DFT results

Conduction electrons in monoclinic Ag5Ba2LaSe6 [C2/m] was studied in r2SCAN + spin-orbit coupling, where its Seebeck coefficient (1e+18 cm⁻³ doping, 300 K) equals -503 μV K⁻¹, its Seebeck coefficient (1e+19 cm⁻³ doping, 300 K) equals -306 μV K⁻¹, its Seebeck coefficient (1e+20 cm⁻³ doping, 300 K) equals -119 μV K⁻¹ and its Seebeck coefficient (1e+21 cm⁻³ doping, 300 K) equals -17 μV K⁻¹.